DFT results

- Si3Ge (P-4m2) with Tl on 6.25% of the Ge sites (7.5×10²⁰ cm⁻³), ordered alloy, periodic array of neutral dopants, at the undoped r2SCAN lattice, no spin-orbit coupling: HSE06 on r2SCAN geometries (remark: this method missed its lab check) optical effective mass along c (undoped host with as many holes in rigid bands) 0.347 m_e, optical effective mass perpendicular to c (undoped host with as many holes in rigid bands) 0.349 m_e
- GaAs(110) with 1 ML OH atop surface Ga and 1 ML H atop surface As (one per site), band of the O-H stretch of weakly hydrogen-bonded OH bonded to Ga (one mode per cell) at the reacting site after the step O-H* + SiMe3(NMe2) → O-SiMe3* + HNMe2, 1.4 nm² cell: r2SCAN+rVV10 (remark: not checked against measurements; the product may have lower forms) infrared intensity (per cell, field normal to the surface) 37 km/mol
- cubic boron nitride, Mn_B, net spin 4 μB at charge 0 and 5 μB at charge -1: HSE06 + one-dimensional multiphonon theory (remark: from an extrapolated curve; other routes probably dominate; such values missed their lab check badly, and real capture can be far faster) direct multiphonon capture cross-section at 300 K (hole capture at charge -1) 4.3e-23 cm², direct multiphonon capture cross-section at 150 K (hole capture at charge -1) 6.8e-23 cm², direct multiphonon capture cross-section at 450 K (hole capture at charge -1) 5.4e-23 cm², direct multiphonon capture coefficient at 300 K (hole capture at charge -1) 4.9e-16 cm³/s, activation energy of the capture cross-section near 300 K (hole capture at charge -1) 0.00 eV
- Ta2C (P-3m1), interstitial Rh: r²SCAN Bader charge of Rh -1.67 e, magnetic moment of Rh 0 μB, relaxation volume 19.3 Å³, shortest Rh-Ta distance 2.29 Å
- gaseous LaCp2H⁻, doublet, anion of: bis(cyclopentadienyl)hydridolanthanum: ωB97X-D3(BJ) Hirshfeld charge on the La atom 0.15 e, Hirshfeld charge on each cyclopentadienyl ligand -0.43 e, Hirshfeld charge on the lone H on the central La -0.30 e, Hirshfeld spin population on the La atom 0.80, Hirshfeld spin population on each cyclopentadienyl ligand 0.10, Hirshfeld spin population on the lone H on the central La 0.00
- amorphous mixed oxide of indium, gallium and zinc in the atomic proportions 1:4:1, Ga atom (bonded to 4 O; 3.54 Å from the defect) at an O vacancy holding one H (charge +1; as H on metal; the missing O was bonded to 1 In and 3 Ga; nearest metals Ga at 1.9 Å, Ga at 2.1 Å, Ga at 2.5 Å, In at 2.5 Å and Ga at 3.2 Å): r²SCAN (remark: not checked against measurements; a learned potential made the glass; without the cell's charged background, about 0.2 eV higher per unit of positive charge; with the core hole its sign may differ) initial-state Ga 1s binding-energy shift (relative to its element's mean in the defect-free film) 0.13 eV, initial-state Ga 1s binding-energy shift (relative to the same atom without the defect) 0.07 eV
- a-Ga-Zn-O (cation ratio Ga:Zn = 5:1), Ga atom (bonded to 4 O; 2.28 Å from the defect) at an O vacancy holding one H (charge -1; as H on metal; the missing O was bonded to 3 Ga; nearest metals Ga at 1.5 Å, Ga at 1.5 Å, Ga at 1.8 Å, Ga at 3.3 Å and Ga at 3.5 Å): LAK on r2SCAN geometries (remark: such values missed their lab check; a learned potential made the glass; metals trap two of the electrons) quadrupole coupling C_Q of ⁷¹Ga 13.7 MHz
- bare GaN(10-10), I atom (in H2ISi; bonded to Si, and to Ga of the surface) of reacted SiH2I2 (split into H2ISi (on Ga and N) and I (on Ga)), coverage 1.01 per nm²: PBEsol ΔSCF on r2SCAN+rVV10 geometries (remark: its lab check passed, but had no case like this; other products may be lower) core-level I 3d5/2 binding energy (from the vacuum level of the adsorbate-free surface, calibrated to one measured line) 625.52 eV